Computed values

According to PET-MAD-S 1.6 (machine-learned potential), Ti₄TeS₃ (space group P6̄m2) has an elastic tensor component C44 of 122.8 GPa and a Poisson's ratio νH in the Hill approximation of 0.264.
According to PET-OMAD-S+D3(BJ) (machine-learned potential), Sb2STe2 (space group R3m) has an elastic tensor component C44 of 38.02 GPa.
At the PBEsol+D3 level, InGaSb2 (space group P3m1) (remark: doubtful) shows an elastic tensor component C44 of 19.63 GPa, a Poisson's ratio νH in the Hill approximation of 0.306, a HV (empirical estimate) of 3.313 GPa, a polycrystalline longitudinal sound velocity of 3.733 km/s, a shear sound speed (polycrystalline) of 1.972 km/s and an elastic Debye temperature θD of 207.8 K.
According to SevenNet-0 (machine-learned potential), sodium bismuth fluoride (NaBiF₄) (space group R3̄m) has an elastic tensor component C44 of 20.95 GPa.
According to PET-MAD-S 1.6 (machine-learned potential), Pb3S2Se (space group P-3m1) has an elastic tensor component C44 of 40.32 GPa, a Poisson's ratio νH in the Hill approximation of 0.293, a polycrystalline longitudinal sound velocity of 3.380 km/s, a shear sound speed (polycrystalline) of 1.829 km/s and an elastic Debye temperature θD of 200.9 K.
At the PET-MAD-S 1.6 (machine-learned potential) level, Al₆P₅N (space group P31m) shows an elastic tensor component C44 of 47.40 GPa, a Poisson's ratio νH in the Hill approximation of 0.256, a HV (empirical estimate) of 8.472 GPa, a polycrystalline longitudinal sound velocity of 8.306 km/s, a shear sound speed (polycrystalline) of 4.758 km/s and an elastic Debye temperature θD of 595.4 K.
At the PET-MAD-S 1.6 (machine-learned potential) level, Ga₂AlAs₂Sb (space group P3m1) shows an elastic tensor component C44 of 33.45 GPa, a Poisson's ratio νH in the Hill approximation of 0.247, a HV (empirical estimate) of 5.555 GPa, a polycrystalline longitudinal sound velocity of 4.737 km/s, a shear sound speed (polycrystalline) of 2.744 km/s and an elastic Debye temperature θD of 310.9 K.
At the PET-MAD-S 1.6 (machine-learned potential) level, Cd₂Hg₆SeSTe₆ (space group R3m) shows an elastic tensor component C44 of 8.94 GPa, a highest Γ-point phonon frequency of the simulation cell of 226.6 cm-1, an E_mix (ref. CdHg₃SeTe₃ and CdHg₃STe₃, both R3m) of 0.833 meV/atom, a Poisson's ratio νH in the Hill approximation of 0.370, a polycrystalline longitudinal sound velocity of 2.811 km/s and a shear sound speed (polycrystalline) of 1.277 km/s.
According to SevenNet-l3i5 (machine-learned potential), HfZrCN (space group P3m1) has an elastic tensor component C44 of 99.07 GPa.
At the MACE-MPA-0 (machine-learned potential) level, the scandium gallium nitride ScGaN₂ (space group P3m1) shows an elastic tensor component C44 of 34.94 GPa, a Poisson's ratio νH in the Hill approximation of 0.321, a polycrystalline longitudinal sound velocity of 5.988 km/s, a shear sound speed (polycrystalline) of 3.075 km/s and an elastic Debye temperature θD of 435.1 K.
At the SevenNet-l3i5 (machine-learned potential) level, the indium gallium aluminum phosphide In₂Ga₂AlP₅ (space group R3m) shows an elastic tensor component C44 of 31.19 GPa.
According to MACE-MPA-0 (machine-learned potential), HfSnGe₂O₈ (space group I4̄) has an elastic tensor component C44 of 47.94 GPa, a Poisson's ratio νH in the Hill approximation of 0.338, a polycrystalline longitudinal sound velocity of 6.282 km/s, a shear sound speed (polycrystalline) of 3.110 km/s and an elastic Debye temperature θD of 472.6 K.
At the PET-OMAD-S+D3(BJ) (machine-learned potential) level, Ca₃Ag₃Sb₂As (space group P6̄2m) shows an elastic tensor component C44 of 46.02 GPa and a highest Γ-point phonon frequency of the simulation cell of 239.1 cm-1.
At the PET-MAD-S 1.6 (machine-learned potential) level, Zr₂TaC₂N (space group I4/mmm) shows an elastic tensor component C44 of 122.8 GPa, a Poisson's ratio νH in the Hill approximation of 0.223, a polycrystalline longitudinal sound velocity of 6.787 km/s, a shear sound speed (polycrystalline) of 4.054 km/s and an elastic Debye temperature θD of 580.7 K.
According to PET-OMat-S (machine-learned potential), YNbN2S (space group P-6m2) has an elastic tensor component C44 of 49.56 GPa.
According to DFT-PBEsol, Si2CGe (space group I-42d) has an elastic tensor component C44 of 122.7 GPa, a Poisson's ratio νH in the Hill approximation of 0.208, a HV (empirical estimate) of 14.58 GPa, a polycrystalline longitudinal sound velocity of 8.149 km/s, a shear sound speed (polycrystalline) of 4.948 km/s and an elastic Debye temperature θD of 662.7 K.